Computed values

crystal & system & theory & remark & result \\
\hline
H-containing amorphous SiBCN (8 at.% H, simulated as Si$_{28}$B$_{24}$N$_{54}$C$_8$H$_{10}$) & reaction B-N + HBr → B-Br + H-N of one molecule with one B-N bond, at one 1.46 Å bond selected for its low-energy transition state, attacked B coordinated to 2 N and 1 C, leaving N to 1 B and 2 Si at 109° and 114° to that bond & PBE0-D3(BJ) on r2SCAN+rVV10 geometries & the glass is a bond-switching model; this glass's gap and easiest reactions may be those of defects; the molecule falls apart with no barrier; the attacked bond doesn't fully break & theoretical zone-centre energy gap of the cell at the product geometry 4.09 eV \\
Hf$_2$Si$_2$O$_5$N$_2$ glass & reaction Si-O + NH3 → Si-NH2 + H-O of one molecule with one Si-O bond, single bond site chosen for a low-lying transition state (Si–O, 1.59 Å), Si attacked with 3 O and 1 N bonded, O leaving with 1 Si and 1 Hf bonded at 132° to the bond & PBE0-D3(BJ) on r2SCAN+rVV10 geometries & a learned potential made the glass; the highest of 3 saddles & theoretical band gap E$_g$ at Γ for the transition structure 5.05 eV \\